First-principles data

At the a mean-field microkinetic model on optB88-vdW//rev-vdW-DF2 (worse than guessing on published processes) level, Ir growth on Ir(111) by thermal ALD with alternating pulses of Ir(acac)3 and H₂O₂ (doses: 10 Pa for 2 s then 100 Pa for 10 s, with 5 s purges, acac: acetylacetonate) (remark: this model missed its lab check; the model has no sink for the precursor's carbon, so any that stays limits growth; no growth of Ir, with solid IrO2 favoured; that may be false, as this functional puts deposition too far uphill) shows a net Ir loading per cycle at T = 100 °C of 0.00 atoms/nm².